Task: estimate the rev-vdW-DF2 result for N(CH3)2 adsorbed on Al-terminated θ-CuAl2(001).
Answer: adsorbate net charge from Bader charge analysis -0.95 e, work function shift on adsorption at 1 adsorbate per 1.46 nm² -0.44 eV and highest adsorbate normal-mode frequency (harmonic approximation) 2973 cm⁻¹

Task: estimate the PBEsol result for the band of the Si-Si stretch of Si bonded to three C and Si (mixed with the motion of the slab's own bonds; one mode per cell) at the reacting site after the step Si-H* + SiMe3(NMe2) → Si-SiMe3* + HNMe2 on H-terminated Si0.5Ge0.5(100)-(2×1) (one H per dimer atom) (A_cell = 1.2 nm²) (remark: one random arrangement of the alloy; the product may have lower forms).
Answer: average length of the stretching bonds 2.376 Å

Task: estimate the RPBE result for F at the W Σ3 (112) symmetric tilt GB with [1-10] tilt axis (bcc) (solute concentration at the boundary of 1 atom/0.74 nm²) (remark: only its sign in r2SCAN was checked against measurements).
Answer: Rice-Wang change in work of separation per solute atom, solute left in its as-cleaved position (negative if embrittling) -4.77 eV

Task: estimate the r2SCAN+rVV10 result for Mo(CO)6 adsorbed on a full inhibitor layer of methanethiol (bound by MeSH + OH* → CH3S* + H2O; 4.5 per nm²) on amorphous Al2O3 with 7.2 OH per nm² (1.11 nm² cell) (remark: not checked against measurements; includes a rearrangement of the surface; one patch of a glass that a learned potential made; the slab has a lower form).
Answer: molecular ΔE_ads (negative for binding) -0.69 eV

Task: estimate the r2SCAN (VASP) result for As on N's site at the intrinsic stacking fault on (111) in AlN (F-43m) (defect charge 0, its bulk site taken as zero) (remark: not checked against measurements).
Answer: E_site (hexagonal stacking, 0.3 Å from the fault midplane toward the anion face) 0.265 eV, site energy ΔE in a hexagonal (h) stacking environment, 2.2 Å from the centre of the planar defect towards the cation-terminated face 0.137 eV, segregation energy E_seg (negative if favorable) in locally cubic stacking, 2.8 Å from the fault center on the anion-face side 0.069 eV, E_seg (cubic stacking, 4.7 Å from the fault midplane toward the cation face) -0.057 eV and E_seg (cubic stacking, 12.3 Å from the fault midplane toward the cation face) 0.006 eV

Q: What does r2SCAN with semicore states give for an O atom (bonded to 1 Ga and 3 Zn at 1.88 to 2.14 Å) in InGaZnO4 in a low-density amorphous state at 5.24 g/cm³ (defect-free quenched configuration #8) (remark: such values missed their lab check; a learned potential made the glass)?
A: The electric quadrupole coupling constant C_Q of the O-17 nucleus is 2.07 MHz.

Q: What does r2SCAN give for an In atom (bonded to 5 O; 2.78 Å from the defect) at an O vacancy holding two H (charge 0; as two H on metals; the missing O was bonded to 3 In and 1 Zn; nearest metals In at 2.1 Å, Zn at 2.1 Å, In at 2.2 Å, In at 2.6 Å and Zn at 2.9 Å) in a-In-Zn-O (cation ratio In:Zn = 1:3) (remark: not checked against measurements; a learned potential made the glass; with the core hole its sign may differ)?
A: The In 1s binding energy shift in the initial-state approximation, relative to the In mean in the pristine film is 0.35 eV and the In 1s binding energy shift without final-state effects, relative to the same atom in the absence of the defect is 0.04 eV.

Q: What does r2SCAN give for an In atom (bonded to 5 O; 3.03 Å from the defect) at interstitial H (charge -1; as a hydroxyl; nearest metals Ga at 2.4 Å, In at 2.6 Å, Ga at 2.6 Å, In at 3.0 Å and Zn at 3.1 Å) in amorphous In-Ga-Zn oxide (In:Ga:Zn = 2:3:1) (remark: such values missed their lab check, which had only other elements; a learned potential made the glass; metals trap two of the electrons, and in HSE06 such forms are almost never as stable as charge +1)?
A: The ¹¹⁵In C_Q is 192 MHz and the quadrupolar asymmetry is 0.87.

Task: estimate the rev-vdW-DF2//r2SCAN+rVV10 result for AlMe3 adsorbed on Si(110), with one H on each top Si atom (coverage 0.80 per nm², intact) (remark: not checked against measurements).
Answer: ΔE_ads relative to ½ Al2(CH3)6(g) 0.00 eV

Q: What does LC-ωPBE-D3(BJ)/SMD//B3LYP-D4 with no outer waters give for the aqueous conversion of [Ga(H2PO4)2(H2O)4]⁺ (octahedral, singlet, ligand bound by 2 phosphoryl O, protonated at phosphoryl O ×4) to [Ga(H2PO4)(H3PO4)(OH)(H2O)3]⁺ (octahedral, singlet, ligand bound by 2 phosphoryl O, protonated at phosphoryl O ×5) (balanced by liquid water; ligand, in any protonation state: phosphate) (remark: not checked against measurements)?
A: The standard Gibbs energy change (ΔG°, 25 °C) is 6.7 kJ/mol.

Q: What does HSE06 on r2SCAN geometries give for an H atom (neighbours Ga at 1.73 Å (which has 3 O), Zn at 1.73 Å (4 O); nearest O at 2.61 and 2.62 Å) at an O vacancy holding one H (charge 0; as H on metal; the missing O was bonded to 2 Ga and 1 Zn; nearest metals Ga at 1.8 Å, Zn at 2.0 Å, Ga at 2.4 Å, Zn at 2.5 Å and Zn at 3.1 Å) in amorphous phase of In-Ga-Zn-O with 1:3:6 cation stoichiometry (remark: a learned potential made the glass; it may ionize in a larger cell; this form is never the stable one in HSE06)?
A: The N_s↑ − N_s↓ in the atom's PAW sphere is 0.040 electrons.

Task: estimate the r2SCAN+rVV10 result for a shorted MIM structure with TiC(001) plates and a (001)-oriented P4mm KNbO3 insulator (16 cation planes thick, ending in NbO2 below and KO above, rock-salt TiC strained to fit the film, abrupt single-domain model, polarized toward the top interface, planes counted from the interface that the polarization points away from) (remark: not checked against measurements; the electrode is strained by up to 8.1%).
Answer: mean net Bader charge on the cations of cation layer 13 2.85 e, mean net Bader charge on the cations of cation layer 14 0.83 e, mean net Bader charge on the cations of cation layer 15 2.83 e and mean net Bader charge on the cations of cation layer 16 0.80 e